- monoclinic BaKSbS4 [P21/m]: r2SCAN+rVV10 b-axis hole effective mass 0.28 m_e, hole eff. mass (a direction) 40 m_e
- C2H5KN3O4PS [P-1]: r2SCAN+rVV10 hole effective mass mh* at 26° from the (100) normal 16 m_e, effective mass of holes at an angle of 3° to [101] 29 m_e
- monoclinic RhGaCl6 [C2]: r2SCAN+rVV10 hole eff. mass (a direction) 2.4 m_e, mh* (⊥ ab plane) 2.9 m_e, b-axis hole effective mass 4.2 m_e
- triclinic Sn2MnBaBr8 [P-1]: r2SCAN+U+rVV10 effective mass of holes at an angle of 15° to [11−1] 1.8 m_e, effective mass of holes at an angle of 12° to [1−1−1] 2.5 m_e, effective mass of holes at an angle of 18° to [101] 14 m_e
- monoclinic vanadium(V) oxide [C2/m]: r2SCAN+rVV10 mh* (14° from c*) 0.96 m_e, hole effective mass at 14° from the a axis 7.6 m_e, b-axis hole effective mass 34 m_e
- triclinic NaMo2O13P3 [P-1]: r2SCAN+U hole eff. mass (a direction) 4.0 m_e
- orthorhombic LiK2GeBr5 [Cmc21]: r2SCAN+rVV10 hole eff. mass (a direction) 0.80 m_e, b-axis hole effective mass 1.3 m_e, hole eff. mass (c direction) 1.4 m_e
- trigonal Zn2NaRbP2 [P-3m1]: r²SCAN valence-band hole effective mass within the ab plane 0.31 m_e, hole eff. mass (c direction) 9.6 m_e
- CuC10N2H8Cl4 [P-1]: r2SCAN+rVV10 effective mass of holes at an angle of 6° to [110] 25 m_e, effective mass of holes at an angle of 32° to [1−10] 32 m_e
- Tl3La2ScS6 [C2/m]: r2SCAN+rVV10 mh* (2° from c*) 0.24 m_e, hole effective mass at 2° from the a axis 0.61 m_e, b-axis hole effective mass 0.64 m_e
- ThPaSi2O8 [I-4m2]: r²SCAN hole eff. mass (c direction) 13 m_e
- monoclinic Pu2ScBr6 [C2/m]: r2SCAN+rVV10 b-axis hole effective mass 2.3 m_e, mh* (25° from c*) 26 m_e